DFT results

Formula & Symmetry & System & Functional & Remark & Na impurity formation energy in the Nb-rich limit, referenced to bulk Na [eV] & Na impurity formation energy in the Al-rich limit, referenced to bulk Na [eV] \\
\hline
Al₃Nb & I4/mmm & sodium substituting for aluminum (NaAl), most favorable crystallographically distinct site, rich conditions limited only by the pure elements or spontaneous vacancies, no other intermetallics or compounds included & PBEsol on r2SCAN geometries & not checked against measurements & 2.01 & 2.57 \\